According to DFT (LDA), rutile zinc(II) fluoride (space group P42/mnm) (+0.8% biaxial strain in the (001) plane) (remark: doubtful) has a reciprocal of the direction-averaged inverse hole effective mass of 1.633 mₑ.

At the DFT (LDA) level, AlBN2 (space group P3m1) (+1% biaxial strain in the (0001) plane) shows a reciprocal of the direction-averaged inverse hole effective mass of 0.842 mₑ.

At the DFT-r2SCAN level, SnGeSi2O8 (space group Pmmm) (+3% biaxial strain in the (001) plane) shows a reciprocal of the direction-averaged inverse hole effective mass of 1.508 mₑ.

At the DFT-PBE level, galena (lead monosulfide) (+1.6% uniaxial strain along [001]) shows a reciprocal of the direction-averaged inverse hole effective mass of 0.116 mₑ. In the lab, unstrained PbS (Fm-3m) shows a hole mass of 0.1 m_e.

According to DFT-PBEsol, hexagonal GaInO3 (-2% biaxial strain in the (0001) plane) has a reciprocal of the direction-averaged inverse hole effective mass of 1.727 mₑ, a strain energy of 9.714 meV per atom and a mean in-plane normal stress in the tension-positive convention of -6.809 GPa.

According to DFT-PBEsol, a nanosheet of ordered MoS0.5Se1.5 (-0.8% biaxial strain in its plane) has a reciprocal of the direction-averaged inverse hole effective mass of 0.672 mₑ, a strain energy of 2.095 meV per atom and an average in-plane stress (tensile positive) of -1.248 N/m.

At the DFT-PBEsol level, Al3YIn2N6 (space group Cm) (+1% biaxial strain in the (001) plane, other dimensions held) shows a reciprocal of the direction-averaged inverse hole effective mass of 1.387 mₑ, a strain energy of 2.718 meV per atom and a mean in-plane normal stress in the tension-positive convention of 3.451 GPa.

At the DFT-PBE level, Ti2PbBaO6 (space group Pmm2) (remark: doubtful: it relaxed to a cell whose proportions differ from the given one's by over 8%) shows a reciprocal of the direction-averaged inverse hole effective mass of 1.422 mₑ.

At the WC level, K2TaNbO6 (space group Fm-3m) (remark: doubtful) shows a reciprocal of the direction-averaged inverse hole effective mass of 1.470 mₑ.

At the DFT-PBE level, ordered Mg0.6Zn0.4O (space group C2/m) (-1.6% biaxial strain in the (001) plane) (remark: doubtful) shows a reciprocal of the direction-averaged inverse hole effective mass of 0.999 mₑ.

At the DFT-r2SCAN level, GeZr3O8 (space group Pmmm) shows a reciprocal of the direction-averaged inverse hole effective mass of 1.046 mₑ.

At the WC level, ordered Si0.75Ge0.25O2 (space group C2) (+1.12% shear strain between [010] and [001]) shows a reciprocal of the direction-averaged inverse hole effective mass of 2.359 mₑ.

According to DFT-r2SCAN, NaLaZr2O6 (space group P4/mmm) (remark: doubtful) has a reciprocal of the direction-averaged inverse hole effective mass of 1.692 mₑ.

At the rVV10 level, dicesium selenide (Cs2Se) (space group P63/mmc) (at 0.5 GPa) (remark: doubtful) shows a reciprocal of the direction-averaged inverse hole effective mass of 0.817 mₑ.

According to DFT-PBEsol, GeSi7 (space group R3m) (-1.5% biaxial strain in the (0001) plane) (remark: doubtful: the gap is so narrow that the bands may be inverted) has a reciprocal of the direction-averaged inverse hole effective mass of 0.206 mₑ.

According to DFT-r2SCAN, TaRbCs2Se8 (space group I-42m) has a reciprocal of the direction-averaged inverse hole effective mass of 1.494 mₑ, an isotropic shear modulus μ (Hill approximation) of 7.23 GPa, a modulus of elasticity (Hill average) of 18.75 GPa, an elastic stiffness c11 of 32.08 GPa and an elastic stiffness c12 of 10.79 GPa.